Calculated properties

Crystal, System, Method, Remark, Bader charge of the reacting N atom at the transition state [e], Bader charge of the reacting H atom at the transition state [e], Bader charge of the reacting Ru atom at the transition state [e], Bader charge of the reacting C atom at the transition state [e]
amorphous Si3N4 with 4.3 NH2 and 4.3 NH per nm², "reaction N-H* + Ru(tmm)(CO)3 → N-Ru(CO)3(tmm·H)* (Ru(tmm)(CO)3 = tricarbonyl(trimethylenemethane)ruthenium) at a full inhibitor layer of 1,2,4-triazole (bound by triazole + NH2* → C2H2N3* + NH3; 3.4 per nm²), less one molecule per cell,, 1.16 nm² cell", r²SCAN+rVV10, one patch of a glass that a learned potential made; the slab has a lower form, -1.60, 0.37, 0.98, -0.17